Computed values

Within PET-OMAD-S (machine-learned potential), Ta₄ReMo₂Ir (Pmmm, no. 47) (remark: doubtful: the cell and its end members may not have kept one structure) is found to have an energy of mixing from Ta4Mo3Ir and Ta4Re3Ir in the Pmmm structure of -32.25 meV/atom.